Compound	Symmetry	expt.	Functional	Remark	net spin moment [Bohr magnetons per atom]
ThMn12-type DyTiFe$_{11}$	Imm2, no. 44	DyTiFe11 (phase not stated): saturation moment per atom = 0.7 μB (4.2 K)	DFT (r2SCAN)	4f moments left out	2.0
β-K2SO4-type Tl$_{2}$SeO$_{4}$	-	-	DFT (r2SCAN)	-	0.0
Y$_{2}$ZnGa$_{2}$O$_{7}$	Pnnm, no. 58	-	DFT (r2SCAN)	-	0.0
Sc4ZrN5	I4/m	-	r²SCAN+rVV10	-	0.0
CsZr$_{3}$Te$_{2}$	P4/nmm, no. 129	-	rev-vdW-DF2	-	0.0
Ta$_{13}$O$_{33}$	P2/m, no. 10	-	DFT (r2SCAN)	-	0.0
AgVMoTeO$_{8}$	C2, no. 5	-	DFT (r2SCAN)	-	0.0
Li$_{14}$Pt$_{5}$B$_{10}$C$_{10}$	R$\bar{3}$m, no. 166	-	r²SCAN+D4	-	0.0